Simulation summary

platinum(IV) selenide (P-3m1, No. 164) by r2SCANh (remark: the highest of several in any direction) → ν_LO(Γ) 237 cm^-1
L12 PdAu3 by PBE → unit-cell parameter a 4.103 angstrom